DFT results

Crystal, Symmetry, System, Theory, Remark, Result, observed
"β-Si3N4(10-10) after 6.0 exchange reactions per nm² on the bare surface, each replacing 2 N with 3 O", -, in-plane supercell area: 1.32 nm2, r²SCAN+rVV10, the slab may be too thin, "mean Bader charge (added O bonded to 2 Si, with at least one of those over 0.6 Å above it) -1.69 e; mean O-Si bond length (added O bonded to 2 Si, with at least one of those over 0.6 Å above it) 1.623 Å", -
isolated neutral P–I diatomic system, -, "lowest potential curve found, separated-atom asymptote set to zero", scalar-relativistic PBE0, not checked against measurements, interaction energy (2 Å apart) -1.004 eV; interaction energy (2.2 Å apart) -2.347 eV, -
reaction Hf(N(CH3)2)2* → Hf(CH3NCH2)(N(CH3)2)* + H* on Hf/N-terminated HfN(100), -, -, rev-vdW-DF2, this method puts whole depositions too far uphill; the program warned about an electronic state, reaction energy (each species adsorbed separately) 0.07 eV, -
Si(111):F with one F per top Si, -, "etch step (*Si)SiF3 + HF(g) → *SiH + SiF4(g) (HF breaking the last Si-Si back bond; once the site has reacted with 2 F2), in-plane supercell area: 1.15 nm2", ωB97M-V//r²SCAN+rVV10 with a CCSD(T) cluster correction, not checked against measurements; an adsorbed atom starts beneath the surface, "adsorption energy before reaction (negative if bound) -0.23 eV; reaction energy (from the separated reactants to the separated products) -2.00 eV; reaction energy (from the separated reactants to the adsorbed products, before desorption) -2.31 eV; desorption energy of the gaseous product 0.30 eV", -
gaseous AlH2(OSiH3)⁻, -, "doublet, anion of: dihydrido(siloxo)aluminium", ωB97X-D3(BJ), -, Al-H distance (center to ligand) 1.631 Å; Al-O distance 1.785 Å; H-Al-H angle 112 degrees; smallest H-Al-O angle 108 degrees; largest H-Al-O angle 109 degrees, -
gas-phase dissociative ionization e⁻ + Hdmae → (CH3)2NCHCH2OH + H⁺ + 2 e⁻, -, parent molecule: 2-dimethylaminoethanol, PBE0-D3(BJ)//ωB97X-D3(BJ), -, thermochemical threshold energy at 0 K 17.34 eV, -
monoclinic HfO2, P21/c, "La on Hf's site, charge +1, spin 1, about C1 symmetry, nucleus: O with 2 Hf at 2.04 to 2.22 Å, 1 O at 2.29 Å and 1 La at 2.34 Å, with the most spin, mean of 2 alike", r²SCAN on HSE06 geometries, "a lower, rearranged state exists; in a test radical the isotropic part was over 25% off the all-electron value", isotropic ¹⁷O hyperfine coupling a -39.3 MHz; axial ¹⁷O hyperfine coupling b (A∥ = a + 2b) -37.6 MHz, -
adsorbate-free Ir (111) facet, -, "C atom (bonded to 3 H and N; one of 10 alike) of intact adsorbed Ta(NMe2)5, at a coverage of 0.98/nm²", RPBE ΔSCF on r²SCAN+rVV10 geometries, "its lab check passed, but had no case like this; partly dissociated, with a bond stretched by over 18%; the hole is probably overscreened in this small cell; a charge-transfer final state, so the main line may lie higher", "core-level C 1s binding energy (from the Fermi level, calibrated to one measured line) 285.62 eV", -
t-phase HfO2 (P42/nmc) with 3.12% Ca (cation-site basis) and 1.56% compensating O vacancies (O-site basis), -, "on a (111) polar-phase template at +1% epitaxial strain, in its own energetically favored orientation, one Hf31CaO63 quasirandom configuration", r²SCAN+rVV10, "the tetragonal cell is distorted, and is tetragonal only on average", volume per cation site 33.29 Å³; mean in-plane stress (positive if tensile) 0.0 GPa, -
a-SiO2 with a surface OH coverage of 4.1 per nm², -, "reaction O-[C5H13O2Si]* + HfCl4 → O-HfCl3* + [C5H13O2Si]Cl at a full inhibitor layer of trimethoxy(propyl)silane (bound by Si(nPr)(OMe)3 + H* → SiC5H13O2* + CH4O; 2.8 per nm²), less one molecule per cell,, cell footprint 1.45 nm², gas pressure set to 10 Pa", transition-state theory on optB88-vdW//r²SCAN+rVV10, not checked against measurements; an unconfirmed saddle; one patch of a glass that a learned potential made; the slab has a lower form; with estimated vibrations, log10 of the rate constant of the reaction from the adsorbed state in s⁻¹ (250 °C) -8.1, -
V_O–2H complex near the a-SiO2/a-InGaZnO4 interface in model 2, -, "1.3 Å deep in a-InGaZnO4, measured from interface 2", TASK, one site in one model; one charge is only metastable; the glass itself may hold the carrier; the passivant doesn't stay bonded at the defect; the same calculation in HSE06 missed its lab check, transition level above valence band of amorphous InGaZnO4 (+2/+1) 3.40 eV, -
reaction HCl* + O* → OH* + Cl* on Ni/Si-terminated NiSi(010) (axes b < a < c), -, -, rev-vdW-DF2, -, Cl-H distance in the transition state (breaking bond) 1.42 Å; H-O distance in the transition state (forming bond) 1.46 Å; magnitude of the transition state's imaginary frequency (rigid slab) 160 cm-1; net Bader charge on the adsorbate in the transition state -1.55 e; zero-point correction to the forward barrier 0.00 eV, -
C40 TaSi2, P6422, -, RPA@PBEsol//rev-vdW-DF2, not checked against measurements, formation energy -0.47 eV per atom, formation enthalpy = -119.2 kJ/mol (hexagonal)
"initially bare Ni(111), after adsorbing 6.4 S per nm²", -, "removal of one surface atom as Ni(g), 0.62 nm² cell", r²SCAN+rVV10, not checked against measurements; an upper bound; its electronic state is in doubt, "removal energy (at the easiest site found, with any ligands taken from the surface) 5.66 eV", -
BN, F-43m, "interstitial As, charge +3", r2SCAN meta-GGA, -, on-site force constant of As (softest direction) 45.0 eV/Å²; on-site force constant of As (intermediate direction) 51.5 eV/Å²; on-site force constant of As (stiffest direction) 51.5 eV/Å², -
adsorbate-free Mo (110) facet, -, "intact adsorbed Si(OEt)4, at a coverage of 0.89/nm²", r²SCAN on r²SCAN+rVV10 geometries, "partly dissociated, with a bond stretched by over 18%", work function with the adsorbate 3.24 eV, -